First-principles data

GW (G0W0 from PBE) predicts that antifluorite Na2Se (Fm-3m) has a theoretical E_gap of 3.64 eV.

PBEsol+D3 predicts that CaMgS2 (P4/mmm) has an average volume per atom of 19.9 Å³/atom.

DFT (PBEsol) predicts that MgAgAs-type GePtTi has a bulk modulus B of 168 GPa.

HSE06+D3(BJ) gives NaZnAs (F-43m) a theoretical direct band gap of 0.703 eV.